Simulation summary

With DFT-PBEsol, we obtain for orthorhombic RuCo2Ni2Al5 [Amm2] a unit cell dimension a of 2.941 angstrom, a b of 4.020 angstrom, a cell parameter along the c axis of 20.10 angstrom, a mass density of 6.586 g/cc, an average nearest-neighbour interatomic distance of 2.461 angstrom and a minimum atomic pair distance r_min of 2.432 angstrom.

With DFT-r2SCAN, we obtain for monoclinic PtNiGe2 [P2_1/m] a unit cell dimension a of 5.458 angstrom, a b of 3.602 angstrom, a cell parameter along the c axis of 6.064 angstrom, a mass density of 11.12 g/cc, an average nearest-neighbour interatomic distance of 2.394 angstrom and a lattice parameter β (conventional cell) of 90.01 deg.

Calculations on Sn at the Cr position (SnCr) (site 2 of 4) in trigonal ordered CrW0.5Mo0.5N2 [P3m1] (dopant: Sn, 8.33%) with DFT-PBEsol (remark: doubtful) yield a unit cell dimension a of 2.796 angstrom, a cell parameter along the c axis of 21.71 angstrom, an average distance from the dopant site to its 6 nearest neighbors of 2.205 angstrom and a volumetric strain based on volume per atom of 2.707 %.

With DFT-r2SCAN, we obtain for Pb at the Cu position (PbCu) in stannite Cu2HgSnSe4 (1 out of 8) a unit cell dimension a of 5.967 angstrom, a cell parameter along the c axis of 11.65 angstrom, an average distance from the dopant site to its 4 nearest neighbors of 2.902 angstrom and a volumetric strain based on volume per atom of 5.016 %.

With DFT-r2SCAN, we obtain for orthorhombic Ca5NbN4F2 [Amm2] a unit cell dimension a of 6.990 angstrom, a b of 9.607 angstrom and a cell parameter along the c axis of 5.785 angstrom.

With DFT-HSE06, we obtain for Pd at the Ta position (PdTa) in monoclinic indium tantalate (1 out of 4) a unit cell dimension a of 4.808 angstrom, a b of 5.763 angstrom, a cell parameter along the c axis of 5.190 angstrom, an average distance from the dopant site to its 6 nearest neighbors of 1.968 angstrom and a volumetric strain based on volume per atom of -0.698 %.

Calculations on Rh2O3(II)-type ferric oxide with DFT-r2SCAN yield a unit cell dimension a of 7.468 angstrom, a b of 5.104 angstrom and a cell parameter along the c axis of 5.258 angstrom.

With DFT-r2SCAN, we obtain for Li substituting for Mg in antifluorite Mg2Ge [Fm-3m] (1 in 32) a unit cell dimension a of 6.363 angstrom, an average distance from the dopant site to its 4 nearest neighbors of 2.778 angstrom and a volumetric strain based on volume per atom of -0.165 %.

Calculations on trigonal BaMg2FeH8 [P-3m1] with DFT-HSE06 yield a unit cell dimension a of 4.526 angstrom, a cell parameter along the c axis of 6.878 angstrom, a mass density of 3.400 g/cc, an average nearest-neighbour interatomic distance of 1.780 angstrom and a minimum atomic pair distance r_min of 1.572 angstrom.

With DFT-HSE06, we obtain for In at the Bi position (InBi) in monoclinic Bi2Se3O10 [C2/c] (1 out of 4) a unit cell dimension a of 15.35 angstrom, a b of 8.081 angstrom, a cell parameter along the c axis of 8.014 angstrom, an average distance from the dopant site to its 7 nearest neighbors of 2.358 angstrom and a volumetric strain based on volume per atom of -0.631 %.

With DFT-r2SCAN, we obtain for Zn at the Ga position (ZnGa) (4-fold site) in orthorhombic Y2Ir4NiGa3 [C222] (1 out of 9) a unit cell dimension a of 5.711 angstrom, a b of 5.705 angstrom, a cell parameter along the c axis of 10.64 angstrom, an average distance from the dopant site to its 4 nearest neighbors of 2.514 angstrom and a volumetric strain based on volume per atom of -0.299 %.

Calculations on tetragonal MnRu5Al4 [P4/mmm] with DFT-r2SCAN yield a unit cell dimension a of 2.978 angstrom and a cell parameter along the c axis of 14.96 angstrom.

With DFT-r2SCAN, we obtain for tetragonal Ga3Al4P2As5 [I-4m2] a unit cell dimension a of 3.971 angstrom and a cell parameter along the c axis of 39.28 angstrom.

With DFT-r2SCAN, we obtain for P substituting for Sb in CuSbF6 [Fm-3m] (1 in 4) a unit cell dimension a of 7.982 angstrom, an average distance from the dopant site to its 6 nearest neighbors of 1.619 angstrom and a volumetric strain based on volume per atom of -3.105 %.

Calculations on Mg at the Ti position (MgTi) in rhombohedral barium titanate (1 out of 7) with DFT-r2SCAN yield a unit cell dimension a of 5.692 angstrom, a cell parameter along the c axis of 6.979 angstrom, an average distance from the dopant site to its 6 nearest neighbors of 2.111 angstrom and a volumetric strain based on volume per atom of 0.475 %.

Calculations on Cd substituting for Nb in NbS [P3m1] (1 in 18) with DFT-r2SCAN yield a unit cell dimension a of 3.310 angstrom, a cell parameter along the c axis of 3.345 angstrom, an average distance from the dopant site to its 6 nearest neighbors of 2.622 angstrom and a volumetric strain based on volume per atom of 1.572 %.

Calculations on La at the Ca position (LaCa) in monoclinic ordered Ba0.75Ca0.25 [C2/m] (1 out of 8) with DFT-r2SCAN yield a unit cell dimension a of 8.818 angstrom, a b of 8.821 angstrom, a cell parameter along the c axis of 13.05 angstrom, an average distance from the dopant site to its 12 nearest neighbors of 4.346 angstrom and a volumetric strain based on volume per atom of -1.159 %.

Calculations on cubic AgCuAl6 [Fm-3m] with DFT-r2SCAN yield a unit cell dimension a of 7.936 angstrom.

With DFT-r2SCAN, we obtain for triclinic ordered Ta0.375Nb0.625P [P1] a unit cell dimension a of 4.715 angstrom, a b of 6.180 angstrom and a cell parameter along the c axis of 9.430 angstrom.

With DFT-r2SCAN, we obtain for tetragonal Nb3Mo2 [I4/mmm] a unit cell dimension a of 3.232 angstrom and a cell parameter along the c axis of 16.20 angstrom.

With DFT-HSE06, we obtain for Cd2Zn3Se2Te3 [Cm] a unit cell dimension a of 14.34 angstrom, a b of 4.348 angstrom, a cell parameter along the c axis of 10.62 angstrom, a mass density of 5.521 g/cc, an average nearest-neighbour interatomic distance of 2.585 angstrom and a lattice parameter β (conventional cell) of 119.1 deg.

Calculations on Nb substituting for Mo in Ti2WMoTe8 [Pmm2] (1 in 4) with rVV10 yield a unit cell dimension a of 3.679 angstrom, a b of 13.89 angstrom, a cell parameter along the c axis of 6.452 angstrom, an average distance from the dopant site to its 6 nearest neighbors of 2.832 angstrom and a volumetric strain based on volume per atom of 0.496 %.

With r2SCAN+D3(BJ), we obtain for monoclinic ordered Hf0.25Zr0.75S1.5Se0.5 [P2/m] a unit cell dimension a of 6.392 angstrom, a b of 3.695 angstrom and a cell parameter along the c axis of 11.91 angstrom.

With DFT-r2SCAN, we obtain for Hf at the Ti position (HfTi) (next to 2 Ir and 6 Ru) in orthorhombic Ti6Ru5Ir [Immm] (1 out of 12) a unit cell dimension a of 4.363 angstrom, a b of 6.172 angstrom, a cell parameter along the c axis of 13.08 angstrom, an average distance from the dopant site to its 8 nearest neighbors of 2.706 angstrom and a volumetric strain based on volume per atom of 1.515 %.

With DFT-HSE06, we obtain for tetragonal RbK2H2F [I4/mmm] a unit cell dimension a of 4.015 angstrom, a cell parameter along the c axis of 16.99 angstrom, a mass density of 2.240 g/cc, an average nearest-neighbour interatomic distance of 2.811 angstrom and a minimum atomic pair distance r_min of 2.800 angstrom.

With DFT-PBEsol, we obtain for Pt at the Ni position (PtNi) (site 1 of 4) in tetragonal Mn3Fe3Co2Ni4 [P4mm] (dopant: Pt, 25%) a unit cell dimension a of 2.505 angstrom, a cell parameter along the c axis of 21.07 angstrom, an average distance from the dopant site to its 12 nearest neighbors of 2.597 angstrom and a volumetric strain based on volume per atom of 5.210 %.

Calculations on tetragonal Pd9ZnBi2 [P4/mmm] with DFT-r2SCAN yield a unit cell dimension a of 4.039 angstrom and a cell parameter along the c axis of 11.99 angstrom.

Calculations on Bi at the Sn position (BiSn) in kesterite BeCu2SnSe4 (1 out of 4) with DFT-r2SCAN yield a unit cell dimension a of 5.615 angstrom, a cell parameter along the c axis of 11.10 angstrom, an average distance from the dopant site to its 4 nearest neighbors of 2.753 angstrom and a volumetric strain based on volume per atom of 1.386 %.

Calculations on Rh at the Ir position (RhIr) in tetragonal Rb3IrO4 [I4/mmm] (1 out of 4) with DFT-r2SCAN yield a unit cell dimension a of 6.544 angstrom, a cell parameter along the c axis of 7.391 angstrom, an average distance from the dopant site to its 4 nearest neighbors of 1.863 angstrom and a volumetric strain based on volume per atom of -0.218 %.

Calculations on Ga at the Ge position (GaGe) (site 1 of 2) in tetragonal BeCdGe2As4 [I-4] (1 out of 10) with DFT-r2SCAN yield a unit cell dimension a of 5.658 angstrom, a cell parameter along the c axis of 11.20 angstrom, an average distance from the dopant site to its 4 nearest neighbors of 2.469 angstrom and a volumetric strain based on volume per atom of -0.122 %.

Calculations on monoclinic InGa2P2Sb [Cm] with DFT-r2SCAN yield a unit cell dimension a of 13.57 angstrom, a b of 4.117 angstrom and a cell parameter along the c axis of 5.840 angstrom.

Calculations on Ni at the Ag position (NiAg) in cubic silver tetracyanoborate (AgBC4N4) [P-43m] (1 out of 4) with DFT-r2SCAN (remark: doubtful: the cell's symmetry or starting geometry may have kept it from a lower structure) yield a unit cell dimension a of 5.641 angstrom, an average distance from the dopant site to its 4 nearest neighbors of 1.909 angstrom and a volumetric strain based on volume per atom of -5.259 %.